Computed values

a-Si3N4 slab terminated by NH2 (4.3 nm⁻²) and NH (4.3 nm⁻²), reaction N-H* + Ru(EtCp)2 → N-Ru(EtCp)* + EtCpH (Ru(EtCp)2 = bis(ethylcyclopentadienyl)ruthenium) at a full inhibitor layer of butanoic acid (bound by nPrCOOH + NH2* → C4H7O2* + NH3; 4.3 per nm²), 1.16 nm² cell, gas at 10 Pa by transition-state theory on optB88-vdW//r2SCAN+rVV10 (remark: not checked against measurements; from a constrained structure, not a true saddle; its edge-sharing tetrahedra may be unusually reactive; one patch of a glass that a learned potential made; the slab has a lower form; with estimated vibrations) => Arrhenius activation energy of the reaction from the adsorbed state (250 °C) 6.15 eV, log10 of the rate constant of the reaction from the adsorbed state in s⁻¹ (250 °C) -46.3, log10 of the reaction probability per collision (250 °C) -55.3